When adsorbed AlH2F on Mo(110) is calculated with detailed balance with unit sticking on RPBE//rev-vdW-DF2 (remark: the same calculation in rev-vdW-DF2 missed its lab check on binding energies; some starts fell apart, so it may be short-lived), the log10 of the desorption rate constant in s⁻¹ at 200 °C is -10.0, the log10 of the desorption rate constant in s⁻¹ at 300 °C is -5.4 and the log10 of the desorption rate constant in s⁻¹ at 400 °C is -2.2.